First-principles data

| compound | symmetry | system | functional | remark | result |
|---|---|---|---|---|---|
| CH₃CHC on the Si-terminated IrSi(011) surface (axes b < a < c) | - | - | optB88-vdW//rev-vdW-DF2 | the same calculation in rev-vdW-DF2 missed its lab check | formation energy referenced to gas-phase CH₄ and H₂ 2.93 eV |
| amorphous mixed oxide of indium, gallium and zinc in the atomic proportions 10:1:1 | - | O atom (bonded to 3 In and 1 Zn at 1.96 to 2.25 Å), defect-free, quenched sample 2 | HSE06 on r²SCAN geometries | such values missed their lab check; a learned potential made the glass | NQCC C_Q for ¹⁷O 2.63 MHz |
| beta-gallium sesquioxide | - | Mo substituting for Ga (Mo_Ga), on the 4i site with 4 O neighbours at a mean 1.85 Å, in the growth that favours it most, with chemical potentials relative to the elements of -0.08 eV for Mo and -0.52 eV for Ga | r²SCAN with HSE06 band edges | an unsure finite-size correction; not checked against measurements | formation energy in the +3 charge state with the Fermi level at the valence band maximum -5.95 eV |
| gas-phase dissociative ionization e⁻ + SiF3(NHMe) → SiF2(NHMe) + F⁺ + 2 e⁻ | - | - | B2GP-PLYP-D3(BJ)//ωB97X-D3(BJ) | not checked against measurements | thermodynamic threshold (T = 0 K) 24.32 eV |
| amorphous mixed oxide of indium, gallium and zinc in the atomic proportions 4:2:3 | - | hydroxyl's O at interstitial H (charge -1; with two electrons trapped on metals) | HSE06 on r²SCAN geometries | such values missed their lab check; a learned potential made the glass; most sites may ionize in a larger cell; some sites include a lasting rearrangement of the glass; most sites are probably less stable than at charge +1 | unsigned ¹⁷O QCC (C_Q), avg. of 23 sites 5.36 MHz; 23-site minimum of the magnitude of C_Q = eQV_zz/h for O-17 2.44 MHz; highest absolute value of C_Q(¹⁷O) across 23 sites 7.27 MHz; 1σ scatter of absolute ¹⁷O C_Q values over 23 sites 1.06 MHz; average absolute ¹⁷O quadrupole coupling constant C_Q for the 3 sites where O is bonded to 1 Ga and 1 Zn 5.90 MHz; size of the quadrupole coupling C_Q of ¹⁷O (mean over the 4 sites where it's bonded to 2 In) 6.12 MHz |
| bare TiN(100) | - | etch step *NH + HF(g) → F (on 1 Ti) + *NH-H (HF splitting its H-F bond; once the site has reacted with 1 HF), 1.16 nm² cell | rev-vdW-DF2//r²SCAN+rVV10 | not checked against measurements; a barrierless path may exist; a higher saddle may lie on the way | activation energy from the adsorbed state 0.98 eV; transition-state energy relative to the separated reactants -0.10 eV; reverse activation energy 0.38 eV |
| a-InGaZnO₄ | - | H atom (neighbours Zn at 1.74 Å (which has 3 O), In at 1.97 Å (4 O); nearest O at 2.68 and 2.78 Å) at an O vacancy holding one H (charge -1; as H on metal; the missing O was bonded to 1 In and 2 Zn; nearest metals Zn at 1.9 Å, In at 2.2 Å, Zn at 2.4 Å, Ga at 3.0 Å and Zn at 3.5 Å) | r2SCAN meta-GGA | such values missed their lab check, which had only other elements; a learned potential made the glass; metals trap two of the electrons, and in HSE06 such forms are almost never as stable as charge +1 | ²H quadrupole coupling C_Q (eQV_zz/h) 0.056 MHz; ηQ 0.09 |
| bare (110) face of tungsten | - | reaction [C5H14NSi]* + AlMe2(OiPr) → Me* + [C5H14NSi]AlMe(OiPr)* (AlMe2(OiPr) = isopropoxodimethylaluminium) at a full inhibitor layer of (dimethylamino)trimethylsilane (bound by SiMe3(NMe2) → SiC5H14N* + ½ H2; 2.0 per nm²), 1.48 nm² cell | r²SCAN+rVV10 | not checked against measurements; other bonds change too | reaction energy before product desorption, relative to the separated reactants -0.47 eV |
| sigma-5 (310)[001] symmetric tilt grain boundary in fcc Ag with S impurity | - | one solute atom per 1.07 nm² | DFT (PBEsol) | only its sign in r2SCAN was checked against measurements | Rice-Wang ΔW_sep per solute, no solute migration to a better surface site after cleavage (< 0 embrittling) -0.88 eV |
| CSL Σ3 asymmetric tilt grain boundary (551̄)/(117), common axis [11̄0], in fcc copper | - | - | r2SCAN meta-GGA | - | largest cavity radius, center to nearest nucleus 1.90 Å |
| F on O's site in amorphous In-Ga oxide (In:Ga = 1:1) | - | - | DD-PBE0 | a learned potential made the glass; not checked against measurements; the sites that gave a value needn't be typical | site-to-site standard deviation of the oxygen vacancy filling energy (from ½F₂, charge 0 → +1, EF at the conduction band minimum) 0.46 eV; site-to-site standard deviation of the oxygen vacancy filling energy (from ½F₂, charge +2 → +1, EF at the conduction band minimum) 0.62 eV |
| the reaction Rh(PF3)4* → Rh(PF3)3* + PF3* on Rh(111) | - | - | rev-vdW-DF2 | - | Rh-P bond length in the transition state (breaking bond) 2.72 Å; absolute value of the transition-state imaginary frequency, frozen slab 98 cm⁻¹; total net Bader charge of the adsorbed species in the TS geometry -0.37 e; zero-point vibrational energy correction to the forward reaction barrier -0.01 eV |
| orthorhombic ordered Hf₀.₅Zr₀.₅O₂ | #65 | Y substituting for Hf (Y_Hf) | DD-RSH-CAM | a lower state may be missing; a further charge may be stable; this method missed its lab check | lower limit of the stable charge states -1 e |
| H on O's site in a stack of monoclinic HfO2(010) between TiN(001) electrodes | - | 1.8 Å from the electrode's outer plane at interface 1, at a site bonded to 3 Hf + 1 Ti, 9.4×10¹³ per cm² | DFT (PBEsol) | one site in one model; only its sign was checked against measurements | ΔΦB,n (> 0 when the effective work function increases) -0.22 eV |
| SiMe3(NMe2) adsorbed on amorphous Si2N2O with 1.7 NH2, 3.4 OH and 3.4 NH per nm² | - | coverage 0.85 per nm², intact | RPBE-D3//r²SCAN+rVV10 | not checked against measurements; one small patch, and a learned potential made the glass; the surface is metastable, as it has a lower form | adsorption energy (negative if bound) -0.80 eV |
| orthorhombic tantalum nickel telluride TaNiTe₂ | #53 | r2SCAN structure, axes c < b < a | r2SCAN meta-GGA | without dispersion, so weakly bound layers or chains may lie too far apart | average carrier speed at the Fermi level 3.19 ×10⁵ m/s |